Sb5(PO4)6 (P1); HSE06; computed smallest direct gap 2.34 eV; computed E_gap with SO coupling 1.41 eV